Calculated properties

We ran HSE06 hybrid DFT on a free-standing 2D crystal of Ge4TeSe3 (remark: doubtful: it includes the strain energy of another functional's geometry) and found that its alloy formation energy referenced to the corresponding GeSe and GeTe sheets is 6.352 meV atom⁻¹. We ran PW91 on a free-standing 2D crystal of Ge2TeSe (remark: doubtful: it includes the strain energy of another functional's geometry) and found that its alloy formation energy referenced to the corresponding GeSe and GeTe sheets is 6.952 meV atom⁻¹.